DFT results

With MACE-MPA-0 (machine-learned potential), we obtain for Nb5Pd2 (I4/mmm) (remark: without LO-TO splitting) a highest zone-center phonon of 208 cm⁻¹.